Simulation summary

the loss of one H atom from adsorbed CH<sub>3</sub>CHOH to the Ru(0001) surface, leaving CH<sub>3</sub>CHO* and H* was studied in harmonic transition-state theory on r2SCAN+rVV10//rev-vdW-DF2 (remark: the same calculation in rev-vdW-DF2 missed its lab check on barriers), where its lg(k<sub>fwd</sub>/s⁻¹) at 200 °C equals 7.0, its lg(k<sub>fwd</sub>/s⁻¹) at 300 °C equals 8.1, its lg(k<sub>fwd</sub>/s⁻¹) at 400 °C equals 8.9 and its log10(k<sub>rev</sub>/s⁻¹) at 300 °C, per site at unit coverages equals 2.3.

Within harmonic transition-state theory on optB88-vdW//rev-vdW-DF2, the surface step CCHCH<sub>2</sub>CCCH<sub>2</sub>CH<sub>2</sub>CHO* + O* → CCHCH<sub>2</sub>CCCH<sub>2</sub>CH<sub>2</sub>CO* + OH* on the (211) face of iridium (remark: the same calculation in rev-vdW-DF2 missed its lab check on barriers) is found to have a log10 of the site-normalized forward rate constant in s⁻¹ at unit coverages, 200 °C of -4.3, a log10 of the site-normalized forward rate constant in s⁻¹ at unit coverages, 300 °C of -1.2, a log10 of the site-normalized forward rate constant in s⁻¹ at unit coverages, 400 °C of 1.0 and a log10(k<sub>rev</sub>/s⁻¹) at 300 °C, per site at unit coverages of -3.9.